Simulation summary

formula	symmetry	case	method	remark	result
K9Y3Si12O32F2	P-1	(011) surface	r2SCAN meta-GGA	with the NH3 split	cation-site NH3 adsorption energy -2.84 eV
SnCa3Se4	P4/mmm, No. 123	-	evGW0	-	calculated bandgap energy 0.9 eV